Computed values

SnGe₄SiN₈ (R3m) by HISS → theoretical band-gap energy 3.4 eV
Ga₃PAsBi (Imm2) by MS-PBEl → mean atomic volume 25 Å³ per atom